Calculated properties

Q: What does PBEsol give for Si: the Si(001) surface with 1 B, 1 P and 3 H added, and 1 Si removed, structure 74953f?
A: The energy from the start is -0.08 eV.